Crystal & Symmetry & System & Theory & Remark & Result \\
\hline
amorphous multicomponent oxide with In, Ga and Zn cations in a mole ratio of 2:2:1 & - & Ga atom (bonded to 4 O at 1.79 to 1.88 Å), no defects, quench #3 & LAK on r2SCAN geometries & such values missed their lab check; a learned potential made the glass & gallium-71 quadrupolar coupling C_Q -24.4 MHz \\
a-SiCN:H with 39 at.% H (modeled as Si₃₆N₂₂C₂₈H₅₄) & - & reaction Si-H + H2S → Si-SH + H2 of one molecule with one Si-H bond, at one 1.49 Å bond picked for a low transition state, with the attacked Si bonded to 1 H, 2 N and 1 C, and the leaving H to 1 Si, in the product & r2SCAN+rVV10 & the glass is a bond-switching model & net atomic charge on the attacked Si (Bader) 2.87 e; q_Bader(S of the molecule) -0.65 e \\
nitrided SiO₂ film on the Si(001) substrate & - & O atom (bonded to 2 Si at 1.64 Å with an angle of 133°; 2.9 Å from the defect's centre; 0.2 Å into the amorphous SiO2 from the interface) at a regular Si-Si bond with added F (charge +1; 1.2 Å into the Si from the interface) in a stack & PBEsol ΔSCF on HSE06 geometries & atoms' shifts narrowly missed their lab check; one small model of the interface & E_B(O 1s, with defect) − E_B(O 1s, same atom without defect) 0.72 eV; initial-state component of the O 1s CLS vs. the same atom in the defect-free cell 0.57 eV; contribution of final-state screening to the oxygen 1s XPS shift compared with the same atom without the defect 0.15 eV \\
gas-phase dissociative electron attachment e⁻ + BCl3(SMe2) → BCl2(SMe2) + Cl⁻ & - & - & PBE0-D3(BJ)//ωB97X-D3(BJ) & not checked against measurements & reaction threshold energy from thermochemistry at 0 K 1.10 eV \\
Si–O bond cleavage in Si(OSiH₃)₂F-OSiH₃ (a cluster model of SiO₂) by aqueous F⁻ in the presence of NH₄⁺ & - & 3 additional explicit water molecules, 1 M preassociated etchant, associative pathway & ωB97M-V/SMD//B3LYP-D4 & this method missed its lab check & electronic energy of the reactant complex relative to the isolated reactants -48.9 kJ/mol; relative electronic energy of TS1 (Si–F bond forming, separated reactants = 0) -45.9 kJ/mol; ΔE_el (separated reactants → INT1 adduct) -73.1 kJ/mol; second-transition-state electronic energy ΔE measured from the isolated reactants (Si–O bond making) -42.1 kJ/mol; electronic energy of the second reaction intermediate (adduct) measured from the reactants at infinite separation -57.9 kJ/mol; E_rel of TS3 (3 H transfers, electronic energy, zero at isolated reactants) -8.2 kJ/mol \\
amorphous Al2O3 with 7.2 OH per nm² & - & reaction [C8H17S]* + Mo(CO)6 → [C8H17S]Mo(CO)5* + CO at a full inhibitor layer of 1-octanethiol (bound by OctSH + OH* → C8H17S* + H2O; 4.5 per nm²), less one molecule per cell,, 1.11 nm² cell, gas at 10 Pa & transition-state theory on rev-vdW-DF2//r2SCAN+rVV10 & not checked against measurements; an unconfirmed saddle; one patch of a glass that a learned potential made; the slab has a lower form; with estimated vibrations & log10 of the net rate per site in s⁻¹ at 150 °C, ignoring competing reactions -28.4; log10 of the net rate per site in s⁻¹ at 250 °C, ignoring competing reactions -23.0; log10 of the net rate per site in s⁻¹ at 350 °C, ignoring competing reactions -19.4 \\
Si & - & Yᵢ defect, charge +2, spin 1/2, about C3v symmetry, nucleus: Y with 10 Si at 2.55 to 2.87 Å, part of the defect and with the most spin & r2SCAN on HSE06 geometries & - & atomic spin population (Voronoi partitioning) 0.173 electrons \\
pair of Mg and Hf atoms, each substituting for Al, at the 180° domain wall on the (11-20) plane of wurtzite AlN & - & one defect pair per 107 Å² of armchair inversion boundary, overall charge 0, nonpolar parent-cell positions (0.333, 0.667, 0) and (-0.333, 0.333, -0.5) & LDA on r2SCAN+rVV10 geometries & not checked against measurements & E_bind (defect–wall, positive when attractive) 0.039 eV; defect energy offset between the two domains, magnitude 0.066 eV \\
amorphous WO3 with 4.1 OH per nm² (a model of tungsten's native oxide) & - & RuO4 adsorbed, 1.46 nm² cell & optB88-vdW//r2SCAN+rVV10 & not checked against measurements; one patch of a glass that a learned potential made & molecular adsorption energy (negative if bound) -0.69 eV \\
Ga_Nb in NbSi₂(10-12) (Si-terminated, site depth 4.1 Å) & - & - & rev-vdW-DF2 & - & z(Ga) − z(top atoms of clean surface) -4.06 Å; off-site relaxation distance of gallium 0.30 Å; nearest-neighbor Ga–Si distance 2.57 Å; nearest-neighbor Ga–Nb distance 2.90 Å; QTAIM charge of Ga 0.20 e; largest atomic displacement in the host lattice 0.24 Å \\
solid C2H8ClNOSi (SMILES C[N+]1(C)O[SiH2-]1Cl) & - & crystalline molecular solid, P-1 symmetry, primitive-cell Z = 2 & r2SCAN-D4//rev-vdW-DF2 & the same calculation in rev-vdW-DF2 missed its lab check on differences between like compounds; the molecule's bonding changes as it leaves the crystal & electronic sublimation energy (no vibrational corrections) 63.4 kJ/mol; latent heat of sublimation at 298 K 57.8 kJ/mol; dispersion component (D4) of the static energy of sublimation 31.0 kJ/mol \\
unsupported (011) nanosheet comprising 8 cationic layers of orthorhombic Pca21-HfO₂ & - & P_s along c, 1 × (F⁻ adsorbed on the + face, F replacing O on the − face) per cell of area 37 Å² & r2SCAN+rVV10 & not checked against measurements & surface stress f along the 5.22 Å cell axis (f > 0 for tension) -0.27 N/m; surface stress ⊥ 5.22 Å cell edge (+ tensile, − compressive) 4.00 N/m; magnitude of the surface shear stress along the 5.22 Å cell edge 0.01 N/m \\
adlayer of atomic Ni on Ni-terminated δ-Ni2Si(100) (axes b < a < c) & - & surface cell area 1.05 nm² & rev-vdW-DF2 & - & Φ at 1.0 adsorbates per nm² 4.91 eV; mean net charge per adsorbate from Bader analysis, coverage 1.0 per nm² -0.10 e; Φ at 22.9 adsorbates per nm² 4.95 eV; mean net charge per adsorbate from Bader analysis, coverage 22.9 per nm² -0.07 e \\
adsorbed ZrBr₄ on alpha-cristobalite SiO₂(101), 4.9 single SiOH/nm² & - & molecular adsorption, coverage 0.61 nm⁻² & rev-vdW-DF2//r2SCAN+rVV10 & the same calculation in r2SCAN+rVV10 missed its lab check & E_ad (negative values indicate attraction to the surface) -0.80 eV \\
4H-SiC & - & (Ga_Si–V_C) defect complex, hk pair with h on the Si sublattice and k on the C sublattice, net magnetic moment 0 μB when the charge is +1 and 1 μB when it is 0 & DD-r2SCAN & from an extrapolated curve; such barriers missed their lab check, and real ones can be far lower & classical activation energy for electron capture at charge +1, from the CC diagram 0.43 eV \\
the reaction Co(acac)2(g) + 2 SiH2I2(g) → CoSi2(s) + 3 C2H2(g) + 4 CO(g) + 6 H2(g) + 2 I2(g) & - & acac: acetylacetonate & ωB97M-V with measured sublimation enthalpies and rev-vdW-DF2's formation energy of the solid & this method missed its lab check & reaction enthalpy at 298 K 12.06 eV \\
La₂B₃Br & P-6m2 & r2SCAN-optimized geometry & HSE06 + Boltzmann transport with a constant mean free path & not checked against measurements & transverse orbital magnetoresistance Δρ/ρ at Bλ = 100 T nm (averaged over three axes) 4.0 %; transverse orbital magnetoresistance Δρ/ρ at Bλ = 1000 T nm (averaged over three axes) 81 %; longitudinal orbital MR (three-axis average, field × mean free path = 100 T nm) 1.8 %; longitudinal orbital MR (three-axis average, field × mean free path = 1000 T nm) 24 % \\
AlTi4N3 & P63/mmc & r2SCAN structure & HSE06 + Boltzmann transport with a constant mean free path & the same calculation in r2SCAN missed its lab check; a component's sign depends on the scattering that is assumed & low-field Hall coefficient R_0 for H ∥ a at T = 295 K 8.13 ×10⁻¹⁰ m³/C; ordinary part of the weak-field Hall coefficient at 295 K for H//c (R_H < 0 if electron-like) 7.83 ×10⁻¹⁰ m³/C; orientationally averaged weak-field ordinary Hall coefficient at 295 K 8.03 ×10⁻¹⁰ m³/C \\
dissociation of adsorbed CH₃NHCCH₂ into adsorbed CH₂CNHCH₂ and H on Rh(111) & - & - & rev-vdW-DF2 & not checked against measurements & reaction energy at infinite separation of the adsorbed species -0.10 eV \\
gas-phase dissociative electron attachment e⁻ + BMe2(O2CH) → BMe2 + O2CH⁻ & - & - & CCSD(T)//ωB97X-D3(BJ) & not checked against measurements & reaction threshold energy from thermochemistry at 0 K 2.24 eV \\
TaN & P-6m2 & Mo diffusing by the vacancy mechanism, occupying the Ta lattice site, associated with a missing Ta atom & PBEsol on r2SCAN geometries & not checked against measurements; activation energies built on it missed their lab check & migration energy in the (001) plane 3.72 eV; upper limit on the migration energy for diffusion in all three dimensions 3.86 eV; highest saddle-point energy for solute jumps, relative to the most stable solute–vacancy pair 3.72 eV \\
CoCp2 adsorbed on Si0.5Ge0.5(100)-(2×1), with one H on each dimer atom & - & coverage 0.82 per nm², intact & rev-vdW-DF2//r2SCAN+rVV10 & not checked against measurements; the gap nearly closes, so it's sensitive to the cell and method; one random arrangement of the alloy & E_ad (negative values indicate attraction to the surface) -0.51 eV \\
clean RuAl(110) surface & - & I atom (in ISi; bonded to Si) of reacted SiI4 (split into ISi (on Ru) and 3 × I (on Ru)), at a coverage of 1.00/nm² & PBEsol ΔSCF on r2SCAN+rVV10 geometries & not checked against measurements; other products may be lower; a charge-transfer final state, so the main line may lie higher & I 3d5/2 binding energy plus the adsorbate-free surface's work function minus the 3d5/2 binding energy of I bonded to Si in gaseous SiI₄ -2.05 eV \\
an O vacancy with added N near the interface of amorphous Al2O3 on amorphous InGa3Zn2O8 & - & 5.2 Å into the amorphous Al2O3 from interface 1 & TASK & one site in one model; the same calculation in HSE06 missed its lab check & (+3/+2) charge transition level above the VBM of amorphous InGa₃Zn₂O₈ 1.00 eV; (+2/+1) charge transition level above the VBM of amorphous InGa₃Zn₂O₈ 0.68 eV; (+2/0) charge transition level above the VBM of amorphous InGa₃Zn₂O₈ 0.59 eV; (+1/0) charge transition level above the VBM of amorphous InGa₃Zn₂O₈ 0.50 eV; (0/-1) charge transition level above the VBM of amorphous InGa₃Zn₂O₈ 1.47 eV \\